According to DFT-PBEsol, orthorhombic As₂Sc₃ in Pnma, orthorhombic has a calculated band gap of 0.00 eV. At the MACE-MPA-0 (machine-learned potential) level, Ta3Nb5Co8 in Cm shows a mean atomic volume of 14.3 Å³ per atom.